Simulation summary

compound & case & functional & remark & result \\
\hline
amorphous In-Ga-Zn oxide (In:Ga:Zn = 5:1:3) & O atom (bonded to 3 In and 1 Zn at 2.03 to 2.22 Å), defect-free, quenched sample 6 & LAK on r2SCAN geometries & such values missed their lab check; a learned potential made the glass & electric quadrupole coupling constant C_Q of the O-17 nucleus -1.18 MHz \\
In-Ga-Zn oxide (amorphous, 4:1:1 metal atomic ratio) & O atom (bonded to 4 In; 2.99 Å from the defect) at interstitial H (charge -1; as H on metal; nearest metals In at 1.8 Å, In at 2.1 Å, Zn at 3.0 Å, In at 3.1 Å and In at 3.4 Å) & LAK on r2SCAN geometries & such values missed their lab check; a learned potential made the glass; usually not the lowest form at this charge & electric quadrupole coupling constant C_Q of the O-17 nucleus 2.38 MHz \\
amorphous oxide of In and Ga in the atomic ratio 1:5 & O atom (bonded to 1 In and 2 Ga; 3.13 Å from the defect) at an O vacancy holding two H (charge 0; as two H on metals; the missing O was bonded to 1 In and 2 Ga; nearest metals Ga at 1.6 Å, Ga at 2.1 Å, In at 2.4 Å, Ga at 3.2 Å and Ga at 3.6 Å) & HSE06 on r2SCAN geometries & such values missed their lab check; a learned potential made the glass & electric quadrupole coupling constant C_Q of the O-17 nucleus 4.51 MHz \\
amorphous oxide of In and Ga in the atomic ratio 1:2 & O atom (bonded to 3 Ga; 3.98 Å from the defect) at interstitial H (charge -1; as a hydroxyl; nearest metals Ga at 2.5 Å, Ga at 2.5 Å, Ga at 2.5 Å, Ga at 2.6 Å and In at 2.8 Å) & HSE06 on r2SCAN geometries & such values missed their lab check; a learned potential made the glass; metals trap two of the electrons, and in HSE06 such forms are almost never as stable as charge +1; includes a lasting rearrangement of the glass & electric quadrupole coupling constant C_Q of the O-17 nucleus 4.93 MHz \\
amorphous oxide of In and Zn in the atomic ratio 2:1 & O atom (neighbours Zn at 1.95 Å (which has 4 O), Zn at 1.99 Å (4 O), In at 2.14 Å (5 O), In at 2.52 Å (6 O); 3.9 Å from the defect) at an O vacancy (charge +2; the missing O was bonded to 4 In; nearest metals In at 2.3 Å, In at 2.4 Å, In at 2.5 Å, In at 2.8 Å and Zn at 3.4 Å) & LAK on r2SCAN geometries & such values missed their lab check; a learned potential made the glass; the sign means little, as η is near 1 & electric quadrupole coupling constant C_Q of the O-17 nucleus 1.26 MHz; quadrupolar asymmetry parameter η$_{Q}$ 0.88 \\
amorphous oxide of In and Zn in the atomic ratio 1:2 & O atom (bonded to 1 In and 2 Zn; 1.42 Å from the defect) at interstitial H (charge +1; as a hydroxyl; nearest metals Zn at 2.4 Å, Zn at 2.4 Å, Zn at 2.5 Å, Zn at 2.6 Å and In at 2.6 Å) & HSE06 on r2SCAN geometries & such values missed their lab check; a learned potential made the glass & electric quadrupole coupling constant C_Q of the O-17 nucleus 2.59 MHz \\
amorphous In-Ga-Zn oxide (In:Ga:Zn = 5:1:6) & O atom (neighbours Ga at 1.85 Å (which has 4 O), Zn at 2.10 Å (4 O), Zn at 2.11 Å (4 O), In at 2.48 Å (6 O); 1.64 Å from the defect) at an O vacancy (charge +2; the missing O was bonded to 1 In, 1 Ga and 2 Zn; nearest metals Zn at 1.9 Å, Zn at 2.2 Å, Ga at 2.4 Å, In at 2.6 Å and Zn at 3.1 Å) & LAK on r2SCAN geometries & such values missed their lab check; a learned potential made the glass & electric quadrupole coupling constant C_Q of the O-17 nucleus -2.78 MHz; quadrupolar asymmetry parameter η$_{Q}$ 0.76 \\
amorphous oxide of In and Zn in the atomic ratio 5:1 & O atom (bonded to 3 In and 1 Zn; 3.03 Å from the defect) at an O vacancy (charge 0; the missing O was bonded to 1 In and 2 Zn; nearest metals Zn at 1.6 Å, Zn at 1.6 Å, In at 1.8 Å, In at 3.1 Å and In at 3.6 Å) & HSE06 on r2SCAN geometries & such values missed their lab check; a learned potential made the glass; the sign means little, as η is near 1 & electric quadrupole coupling constant C_Q of the O-17 nucleus 1.34 MHz \\
amorphous oxide of Ga and Zn in the atomic ratio 1:2 & O atom (bonded to 4 Zn; 2.80 Å from the defect) at an O vacancy (charge 0; the missing O was bonded to 1 Ga and 3 Zn; nearest metals Zn at 1.4 Å, Zn at 1.8 Å, Zn at 1.8 Å, Ga at 3.2 Å and Zn at 3.2 Å) & DFT (r2SCAN) & such values missed their lab check; a learned potential made the glass; includes a lasting rearrangement of the glass & electric quadrupole coupling constant C_Q of the O-17 nucleus 1.66 MHz; quadrupolar asymmetry parameter η$_{Q}$ 0.64 \\
amorphous In$_{2}$O$_{3}$ & O atom (bonded to 3 In; 2.81 Å from the defect) at an O vacancy holding two H (charge 0; as two H on metals; the missing O was bonded to 3 In; nearest metals In at 2.2 Å, In at 2.3 Å, In at 2.4 Å, In at 3.2 Å and In at 3.2 Å) & DFT (r2SCAN) & such values missed their lab check; a learned potential made the glass & electric quadrupole coupling constant C_Q of the O-17 nucleus 6.29 MHz; quadrupolar asymmetry parameter η$_{Q}$ 0.33 \\
amorphous oxide of Ga and Zn in the atomic ratio 1:1 & O atom (bonded to 1 Ga and 3 Zn; 3.59 Å from the defect) at an O vacancy (charge +2; the missing O was bonded to 2 Ga and 1 Zn; nearest metals Zn at 1.6 Å, Ga at 2.2 Å, Ga at 2.6 Å, Zn at 3.2 Å and Ga at 3.3 Å) & HSE06 on r2SCAN geometries & such values missed their lab check; a learned potential made the glass; includes a lasting rearrangement of the glass; the sign means little, as η is near 1 & electric quadrupole coupling constant C_Q of the O-17 nucleus -2.08 MHz \\
amorphous oxide of Ga and Zn in the atomic ratio 2:1 & O atom (bonded to 2 Ga and 1 Zn; 3.36 Å from the defect) at interstitial H (charge -1; as H on metal; nearest metals Ga at 1.7 Å, Ga at 1.8 Å, Zn at 2.7 Å, Zn at 3.0 Å and Ga at 3.1 Å) & DFT (r2SCAN) & such values missed their lab check; a learned potential made the glass; usually not the lowest form at this charge & electric quadrupole coupling constant C_Q of the O-17 nucleus 5.77 MHz; quadrupolar asymmetry parameter η$_{Q}$ 0.48 \\
amorphous In-Ga-Zn oxide (In:Ga:Zn = 3:2:1) & O atom (bonded to 2 In, 1 Ga and 1 Zn; 2.50 Å from the defect) at interstitial H (charge -1; as H on metal; nearest metals Ga at 1.7 Å, Ga at 1.9 Å, Ga at 2.8 Å, Ga at 2.9 Å and In at 3.3 Å) & HSE06 on r2SCAN geometries & such values missed their lab check; a learned potential made the glass; usually not the lowest form at this charge & electric quadrupole coupling constant C_Q of the O-17 nucleus -2.18 MHz \\
amorphous oxide of In and Zn in the atomic ratio 1:5 & O atom (bonded to 4 Zn; 3.17 Å from the defect) at an O vacancy holding two H (charge +2; as one H on metal and a hydroxyl; the missing O was bonded to 4 Zn; nearest metals Zn at 1.9 Å, Zn at 2.0 Å, Zn at 2.2 Å, Zn at 2.4 Å and Zn at 2.7 Å) & DFT (r2SCAN) & such values missed their lab check; a learned potential made the glass & electric quadrupole coupling constant C_Q of the O-17 nucleus 3.16 MHz; quadrupolar asymmetry parameter η$_{Q}$ 0.66 \\
amorphous In-Ga-Zn oxide (In:Ga:Zn = 1:3:6) & O atom (bonded to 1 In, 1 Ga and 2 Zn at 1.90 to 2.28 Å), defect-free, quenched sample 5 & LAK on r2SCAN geometries & such values missed their lab check; a learned potential made the glass & electric quadrupole coupling constant C_Q of the O-17 nucleus -1.89 MHz \\
In-Ga-Zn oxide (amorphous, 2:3:1 metal atomic ratio) & O atom (bonded to 2 In and 1 Ga; 2.80 Å from the defect) at an O vacancy holding one H (charge +1; as H on metal; the missing O was bonded to 1 In, 1 Ga and 2 Zn; nearest metals Zn at 1.9 Å, Zn at 2.0 Å, Ga at 2.1 Å, In at 2.4 Å and In at 3.3 Å) & HSE06 on r2SCAN geometries & such values missed their lab check; a learned potential made the glass & electric quadrupole coupling constant C_Q of the O-17 nucleus 6.24 MHz \\